DFT results

Within r²SCAN, SrZn2WN4 (space group I-42m) is found to have a mean atomic volume of 13.6 Å³/atom. Ba4CaZr5O15 (space group P4/mmm) was studied in r²SCAN, where its mean atomic volume equals 14.7 Å³/atom. Within r²SCAN, Li3AgSe2 (space group Ibam) is found to have a mean atomic volume of 19.8 Å³/atom. Sn5Se5S (space group C2/m) was studied in r²SCAN+rVV10, where its mean atomic volume equals 26.4 Å³/atom.